compound & space group & method & remark & formation energy [eV/atom] \\
\hline
InB4P5 & R3m & r2SCAN+SOC & - & -0.24 \\
NiSiGe & Pmn2$_{1}$, orthorhombic & HSE06 & - & -0.16 \\
Ba$_{2}$MgPd & R3m, rhombohedral & SG4 & - & -0.29 \\
CdHg4S2Se3 & Imm2 & LDA & - & -0.29 \\
ScAgS$_{2}$ & R$\bar{3}$m, rhombohedral & optB86b-vdW & - & -1.33 \\
K$_{2}$PdS$_{2}$ & Cmc2$_{1}$, orthorhombic & SevenNet-0 (machine-learned potential) & - & -0.89 \\
BaSr$_{3}$Au$_{4}$Sb$_{4}$ & C2/m, monoclinic & PET-OMat-S (machine-learned potential) & - & -0.89 \\
RbC$_{2}$O$_{2}$ & C2/m, monoclinic & PBEsol & - & -1.09 \\
Ca$_{4}$PbO$_{5}$ & I4/m, tetragonal & PBEsol & - & -2.62 \\
Ca$_{3}$ZnAl$_{3}$Cd$_{2}$ & P$\bar{6}$2m, hexagonal & TM & doubtful: it includes the strain energy of another functional's geometry & -0.21 \\
Cd2Zn2S3Se & Cmm2 & HSE06 & - & -0.84 \\
Li$_{2}$GeMoN$_{4}$ & I$\bar{4}$, tetragonal & RPA@r2SCAN & - & -0.40 \\
SrV2PdSe8 & P-3 & SOGGA11 & doubtful: it includes the strain energy of another functional's geometry & -0.38 \\
Sr2In2O5 & I-42m & LDA & doubtful: it includes the strain energy of another functional's geometry & -2.38 \\
SiBiS$_{3}$ & P$\bar{3}$1m, trigonal & PET-OMAD-S+D3(BJ) (machine-learned potential) & - & -0.61 \\
MgHg$_{2}$ZnTe$_{4}$ & P3m1, trigonal & PBEsol & - & -0.35 \\